Calculations on wurtzite Al0.83Sc0.17N alloyed with La at 4.17% of the cation sites (zero pressure, one Al38Sc8La2N48 SQS, single-domain state) with r²SCAN+rVV10 (remark: not checked against measurements) yield an elastic constant C11 of 319 GPa, an elastic constant C12 of 142 GPa, an elastic constant C13 of 121 GPa, an elastic constant C33 of 282 GPa and an elastic constant C44 of 95 GPa.
With r²SCAN+rVV10, we obtain for Be-doped polar orthorhombic Hf0.5Zr0.5O2 (Pca2₁) with Be on 3.12% of cation sites and charge-compensating vacancies on 1.56% of O sites ((001) layer strained biaxially by +2%, random alloy modelled by a single Zr16Hf15BeO63 SQS, no domain walls, long axis as 1 and polarization direction as 3, fluorite taken as the nonpolar reference) (remark: not checked against measurements) an elastic constant C11 of 257 GPa, an elastic constant C22 of 360 GPa, an elastic constant C33 of 344 GPa, an elastic constant C23 of 107 GPa, an elastic constant C13 of 72 GPa and an elastic constant C12 of 79 GPa.
Calculations on polar orthorhombic (Pca21) HfO2 with Si on 12.5% of the cation sites, with the dopants filling adjacent cation planes in turn, normal to the polar phase's a axis (stress-free, Hf28Si4O64 cell, single domain, axis 1 the long one and 3 along the polarization as counted from fluorite) with HSE (remark: not checked against measurements) yield an elastic constant C11 of 328 GPa, an elastic constant C22 of 393 GPa, an elastic constant C33 of 391 GPa, an elastic constant C23 of 142 GPa, an elastic constant C13 of 98 GPa and an elastic constant C12 of 137 GPa.
With r²SCAN+rVV10, we obtain for Ca-doped polar orthorhombic ZrO2 (Pca2₁) with Ca on 3.12% of cation sites and charge-compensating vacancies on 1.56% of O sites ((111) layer strained biaxially by -1%, random alloy modelled by a single Zr31CaO63 SQS, no domain walls, long axis as 1 and polarization direction as 3, fluorite taken as the nonpolar reference) (remark: not checked against measurements) an elastic constant C11 of 386 GPa, an elastic constant C22 of 379 GPa, an elastic constant C33 of 370 GPa, an elastic constant C23 of 127 GPa, an elastic constant C13 of 123 GPa and an elastic constant C12 of 158 GPa.